{"compound": "wurtzite cadmium sulphide", "method": "r2SCAN+D3(BJ)", "energy difference ΔE with respect to the zincblende phase [meV/atom]": -2.37}
{"compound": "2H-silicon carbide", "space_group": "#186", "system": "started as wurtzite", "method": "DFT (r2SCAN)", "remark": "doubtful: it includes the strain energy of another functional's geometry", "energy difference ΔE with respect to the zincblende phase [meV/atom]": 3.77}
{"compound": "wurtzite gallium phosphide", "method": "PET-OMat-S (machine-learned potential)", "energy difference ΔE with respect to the zincblende phase [meV/atom]": 5.59}